According to r2SCAN, Y2NiAl4Ge2 [I4/mmm] has a shear modulus G of 67.2 GPa, a modulus of elasticity of 164 GPa, a Poisson's ratio of 0.22, a crystallographic density D<sub>x</sub> of 4.93 g/cc, a bulk modulus (K) of 96.9 GPa and a universal anisotropy index A^U of 0.07. Experimentally, LiZr2(PO4)3 (phase not stated) has a density of 3.16 g/cm³ (single crystal, X-ray density, X-ray diffraction). At the r2SCAN level, LiZr<sub>2</sub>(PO<sub>4</sub>)<sub>3</sub> [R-3c] shows a shear modulus G of 44.7 GPa, a modulus of elasticity of 113 GPa, a Poisson's ratio of 0.27, a crystallographic density D<sub>x</sub> of 3.18 g/cc, a bulk modulus (K) of 75.3 GPa and a universal anisotropy index A^U of 0.58. According to r²SCAN+rVV10, PtS<sub>4</sub>F [P-1] has a shear modulus G of 15.1 GPa, a modulus of elasticity of 37.5 GPa, a Poisson's ratio of 0.24, a crystallographic density D<sub>x</sub> of 4.39 g/cc, a bulk modulus (K) of 12.4 GPa and a universal anisotropy index A^U of 20. According to r²SCAN+rVV10, CaLa<sub>2</sub>Se<sub>4</sub> [P2/m] has a shear modulus G of 25.4 GPa, a modulus of elasticity of 63.1 GPa, a Poisson's ratio of 0.24, a crystallographic density D<sub>x</sub> of 4.80 g/cc, a bulk modulus (K) of 40.0 GPa and a universal anisotropy index A^U of 0.49.